Simulation summary

Task: estimate the one-shot HSE06 on r2SCAN+rVV10 orbitals and geometries result for a free-standing (110) film of 8 cation layers cut from monoclinic (P21/c) HfO2 (at -1.5% biaxial strain, bare) (remark: this method missed its lab check; the k-mesh can miss a band edge).
Answer: ionisation energy (from the bulk band edge, mean of both faces) 7.05 eV

Task: estimate the r2SCAN+rVV10 result for a substrate-free ZrO2 film 8 cation layers thick, cut parallel to the (111) plane of the monoclinic P21/c crystal (in-plane lattice relaxed, with areas as cut, bare) (remark: the same calculation in HSE06 missed its lab check; the k-mesh can miss a band edge).
Answer: ionisation energy (from the bulk band edge, mean of both faces) 7.23 eV

Q: What does r2SCAN+rVV10 give for a substrate-free Hf0.5Zr0.5O2 film 6 cation layers thick, cut parallel to the (010) plane of the monoclinic P21/c crystal (Hf and Zr in alternate planes, 1×2 cell, bare) (remark: the same calculation in HSE06 missed its lab check; the k-mesh can miss a band edge)?
A: The ionisation energy (from the bulk band edge, mean of both faces) is 8.17 eV.